Calculated properties

crystal, symmetry, method, remark, undoped Seebeck coefficient with scattering by density of states (300 K) [μV/K], undoped Seebeck coefficient with scattering by density of states (600 K) [μV/K], undoped Seebeck coefficient with scattering by density of states (900 K) [μV/K]
Sb2Se3, Fdd2, r2SCAN + spin-orbit coupling, "The undoped crystal's own electrons and holes change the coefficient by 10 μV/K or more up to 10¹⁸ per cm³ at 300 K, up to 10¹⁹ at 600 K and up to 10²⁰ at 900 K, and the second set's often at heavier doping and lower temperature too. Those values, of which some even have their sign reversed, hang on the gap, and on giving electrons and holes the same relaxation time. r2SCAN usually makes a gap too narrow. HSE06 gives these bands a gap of 0.39 eV", -159, -93, -70